r2SCAN gives CuF2 (Pbcn) a net spin moment of 0.00 Bohr magnetons per atom.
r2SCAN predicts that Ca3Ni8Pt (R-3m) has a net spin moment of 0.27 Bohr magnetons per atom.
r2SCAN gives Ca3Pa2PuN6 (C2/m) a net spin moment of 0.00 Bohr magnetons per atom.
r²SCAN+U predicts that triclinic CaV₄O₂₀P₄ (No. 2) has a net spin moment of 0.07 Bohr magnetons per atom.
r2SCAN gives rhombohedral Al₄PtRh₂Co (No. 166) a net spin moment of 0.20 Bohr magnetons per atom.
r2SCAN gives orthorhombic Al₄FeZr (No. 51) a net spin moment of 0.00 Bohr magnetons per atom.
r2SCAN gives monoclinic Gd₄N₂Se₂S (No. 12) a net spin moment of 0.00 Bohr magnetons per atom.
r2SCAN predicts that tetragonal Ir₃CoTi₄ (No. 139) has a net spin moment of 0.00 Bohr magnetons per atom.
r2SCAN gives rhombohedral VTi₄S₈ (No. 166) a net spin moment of 0.08 Bohr magnetons per atom.
r²SCAN+U predicts that triclinic MnVP₂O₈F₂ (No. 2) has a net spin moment of 0.00 Bohr magnetons per atom.
r2SCAN predicts that orthorhombic In₃Ti₃Hf₂ (No. 71) has a net spin moment of 0.00 Bohr magnetons per atom.
r²SCAN+rVV10 predicts that hexagonal ZrH₂Cl₃ (No. 194) has a net spin moment of 0.02 Bohr magnetons per atom.